{"compound": "H4ScNF4", "space_group": "I4/mcm, tetragonal", "system": "at 4 GPa", "method": "GLLB-SC", "remark": "doubtful", "hole mass (harmonic mean over directions) [m_e]": 1.768}
{"compound": "ZnSiN2", "space_group": "R3m", "method": "PBE+D3", "hole mass (harmonic mean over directions) [m_e]": 0.591}
{"compound": "TiWO5", "space_group": "I4mm", "method": "LAK", "remark": "doubtful", "hole mass (harmonic mean over directions) [m_e]": 1.457}
{"compound": "LiBiCl4", "space_group": "C2/m", "method": "PBE+D3(BJ)", "remark": "doubtful", "hole mass (harmonic mean over directions) [m_e]": 1.596}
{"compound": "TiSn2Ba3O9", "space_group": "P4/mmm, tetragonal", "method": "BLYP", "hole mass (harmonic mean over directions) [m_e]": 1.880}
{"compound": "3C-SiC", "space_group": "F-43m", "expt.": "hole mass 0.45 m_e (3C)", "method": "WC", "hole mass (harmonic mean over directions) [m_e]": 0.492}
{"compound": "GaSc2N3", "space_group": "P-3m1, trigonal", "method": "WC", "hole mass (harmonic mean over directions) [m_e]": 0.606}
{"compound": "Na2H6SnSe6", "system": "two-dimensional (2D) nanosheet", "method": "PBEsol", "remark": "doubtful", "hole mass (harmonic mean over directions) [m_e]": 1.280}
{"compound": "B2AlP3", "space_group": "Imm2, orthorhombic", "method": "PBEsol", "remark": "doubtful: the gap is so narrow that the bands may be inverted", "hole mass (harmonic mean over directions) [m_e]": 0.322}
{"compound": "LaGd3S6", "space_group": "P3m1", "method": "PBE", "hole mass (harmonic mean over directions) [m_e]": 0.417, "largest spin moment on one atom [μB]": 6.881}
{"compound": "Mg5S4Se", "space_group": "R3m", "method": "PBE", "hole mass (harmonic mean over directions) [m_e]": 0.713}
{"compound": "Cu7InO4", "space_group": "P2/m, monoclinic", "method": "PBE", "remark": "doubtful: the gap is so narrow that the bands may be inverted", "hole mass (harmonic mean over directions) [m_e]": 0.971}
{"compound": "SnSi11", "space_group": "R3", "method": "PBEsol", "remark": "doubtful: the gap is so narrow that the bands may be inverted", "hole mass (harmonic mean over directions) [m_e]": 0.251}
{"compound": "Zn3Cd3SSe5", "space_group": "P3m1, trigonal", "method": "PBEsol", "hole mass (harmonic mean over directions) [m_e]": 0.239}
{"compound": "Ga4Al2As5Sb", "space_group": "Pm", "method": "RPBE+D3", "hole mass (harmonic mean over directions) [m_e]": 0.116}
{"compound": "SnZrSr2O6", "space_group": "I4/m, tetragonal", "system": "biaxially strained by +1% in the (110) plane", "method": "PBEsol", "remark": "doubtful", "hole mass (harmonic mean over directions) [m_e]": 2.181}
{"compound": "Pt2SnS6", "space_group": "P-3m1, trigonal", "method": "GLLB-SC", "hole mass (harmonic mean over directions) [m_e]": 1.068}
{"compound": "Be2MgN2", "space_group": "P-3m1, trigonal", "method": "WC", "hole mass (harmonic mean over directions) [m_e]": 0.806}
{"compound": "In5P4As", "space_group": "I-4m2, tetragonal", "method": "PBE+D4", "hole mass (harmonic mean over directions) [m_e]": 0.079}
{"compound": "zirconium titanate", "space_group": "P2/c, monoclinic", "system": "(010) biaxial strain, ε∥ = +2%, ε⊥ = 0", "method": "PBE", "remark": "doubtful", "hole mass (harmonic mean over directions) [m_e]": 1.893}
{"compound": "NaLiClBr", "space_group": "R3m", "method": "PBE+D3(BJ)", "remark": "doubtful", "hole mass (harmonic mean over directions) [m_e]": 1.036}
{"compound": "BiCoZr", "space_group": "F-43m, cubic", "method": "r2SCAN", "hole mass (harmonic mean over directions) [m_e]": 1.175}
{"compound": "HfAl2MgO6", "space_group": "P-3m1, trigonal", "method": "r2SCAN", "remark": "doubtful", "hole mass (harmonic mean over directions) [m_e]": 2.029}
{"compound": "Zn5MgO6", "space_group": "Cm, monoclinic", "system": "biaxially strained by -3.6% in the (001) plane", "method": "PBE", "hole mass (harmonic mean over directions) [m_e]": 0.585, "energy relative to the unstrained cell [meV/atom]": 22.21, "mean in-plane stress, positive in tension [GPa]": -8.034}
{"compound": "GeSi2S6", "space_group": "C222, orthorhombic", "method": "PBEsol", "hole mass (harmonic mean over directions) [m_e]": 0.977}
{"compound": "rock-salt silver(I) bromide", "system": "biaxially strained by -0.5% in the (111) plane", "expt.": "unstrained AgBr (Fm-3m): hole mass 1.1 m_e", "method": "PW91", "remark": "doubtful", "hole mass (harmonic mean over directions) [m_e]": 0.570}
{"compound": "PbHgS2", "space_group": "R3m", "method": "PBE", "hole mass (harmonic mean over directions) [m_e]": 0.860}
{"compound": "magnesium metasilicate", "space_group": "R32, rhombohedral", "system": "+2.4% uniaxial strain parallel to [1-100]", "method": "PBE", "remark": "doubtful", "hole mass (harmonic mean over directions) [m_e]": 2.551}
{"compound": "Ge2N2O", "space_group": "Cmc21, orthorhombic", "system": "-1.5% uniaxial strain parallel to [001]", "method": "PBEsol", "hole mass (harmonic mean over directions) [m_e]": 1.837, "energy relative to the unstrained cell [meV/atom]": 2.378, "uniaxial stress, positive in tension [GPa]": -3.253}
{"compound": "WMoSe2Te2", "space_group": "P3m1", "system": "at 1.5 GPa", "method": "PBE+D3(BJ)", "hole mass (harmonic mean over directions) [m_e]": 0.977}
{"compound": "TiAl2BaO6", "space_group": "R32, rhombohedral", "method": "PBE", "hole mass (harmonic mean over directions) [m_e]": 1.040}
{"compound": "Mo3WS6Se2", "space_group": "Pm, monoclinic", "system": "+1% [010] uniaxial strain, lateral dimensions fixed", "method": "PBE+D3(BJ)", "hole mass (harmonic mean over directions) [m_e]": 0.739, "energy relative to the unstrained cell [meV/atom]": 1.069, "uniaxial stress, positive in tension [GPa]": 2.144}